At the r2SCAN level, a Sc2Pt(210) slab (#62) shows an E_vac − EF of 3.73 eV.
At the r2SCAN level, CoTe (#194) (spin polarisation off) shows a volume per atom of 17.2 Å³/atom.
At the r2SCAN level, Lu2(CN2)3 (#167) shows a net magnetic moment μ of 0.00 Bohr magnetons per atom.
At the r2SCAN level, Sc6CP2 (P21/c) shows a ΔEf of -0.99 eV/atom.